Calculated properties

crystal & system & theory & remark & result \\
\hline
Si(111), with one F on each top Si atom & recoil ejection of SiF from the surface, kick along the outward normal to the group SiF as a whole, which has 3 Si-Si bonds to the surface and whose Si lies 1.61 Å below the highest atom, 1.15 nm² cell at 0 K & r²SCAN molecular dynamics & not checked against measurements & estimated kinetic energy of outward center-of-mass motion of escaped SiF for a recoil of 7.628 eV 0.42 eV; estimated kinetic energy of outward center-of-mass motion of escaped SiF for a recoil of 8.811 eV 1.71 eV \\
F- and NH-containing amorphous Si$_{3}$N$_{4}$ after atomic rearrangement & recoil ejection of SiF from the surface, outward momentum normal to the surface imparted to the entire SiF moiety, attached via 3 Si–N bonds with its Si lying 1.49 Å beneath the topmost atom, 1.16 nm² simulation cell, 0 K & r²SCAN molecular dynamics & not checked against measurements; a learned potential made the glass & estimated kinetic energy of outward center-of-mass motion of escaped SiF for a recoil of 16.52 eV 0.68 eV; estimated kinetic energy of outward center-of-mass motion of escaped SiF for a recoil of 17.43 eV 1.66 eV \\